Simulation summary

Calculations on triclinic Ga2LiCsS2Br4 in P1 with HSE06 yield a total magnetic moment per atom of 0.0 μB per atom.
With r²SCAN, we obtain for delafossite RhAgO2 in R-3m a total magnetic moment per atom of 0.0 μB per atom.
Calculations on monoclinic Sr2GeI2 in P21/m with r²SCAN+rVV10 yield a total magnetic moment per atom of 0.0 μB per atom.
With rev-vdW-DF2, we obtain for trigonal GeSb2B6N6Te in P3 a total magnetic moment per atom of 0.0 μB per atom.
Calculations on Nb2O5 in P21/c with r²SCAN yield a total magnetic moment per atom of 0.0 μB per atom.
Calculations on trigonal Pb2GeTeSe2 in P3m1 with r²SCAN+rVV10 yield a total magnetic moment per atom of 0.0 μB per atom.
With r²SCAN, we obtain for Ni3Sb in Pm-3m (remark: the magnetic order is undecided) a total magnetic moment per atom of 0.1 μB per atom.
With PBEsol, we obtain for CaLa4Ti4O15 in P-3c1 a total magnetic moment per atom of 0.0 μB per atom.
Calculations on trigonal LaK2S2 in P-3m1 with r²SCAN yield a total magnetic moment per atom of 0.0 μB per atom.
Calculations on La3Cu3Bi4 in I-43d with HSEsol yield a total magnetic moment per atom of 0.0 μB per atom.
With r²SCAN+rVV10, we obtain for tetragonal PbAc2Se in P4/mmm a total magnetic moment per atom of 0.0 μB per atom.
Calculations on orthorhombic Bi2SnNa3 in Cmcm with r²SCAN yield a total magnetic moment per atom of 0.0 μB per atom.
With r²SCAN, we obtain for cubic lithium phosphide in Fm-3m a total magnetic moment per atom of 0.0 μB per atom.
With r²SCAN, we obtain for SnGeTe2 in P2/m a total magnetic moment per atom of 0.0 μB per atom.
Calculations on tetragonal GaLuRbCsO4 in I-4 with r²SCANh yield a total magnetic moment per atom of 0.0 μB per atom.
Calculations on trigonal InCd2Au3 in P-3m1 with PBEsol yield a total magnetic moment per atom of 0.0 μB per atom.